Computed values

crystal & case & theory & bond length from W to the ligand's phosphoryl O [Å] & shortest bond length from W to oxo [Å] & longest bond length from W to oxo [Å] & minimum W–OH bond distance [Å] & d_max(W–OH) [Å] & W–OH2 bond length [Å] \\
\hline
WO₂(HPO₄)(OH)₂(H₂O)²⁻ (aq) & distorted octahedral, singlet, ligand bound by 1 phosphoryl O, protonated at phosphoryl O; ligand, in any protonation state: phosphate & B3LYP-D4/C-PCM with no outer waters & 2.115 & 1.744 & 1.749 & 1.964 & 1.992 & 2.392 \\